Q: What does HSE12 give for Cu3In (space group I4/mmm)?
A: The volume is 14 Å^3/atom.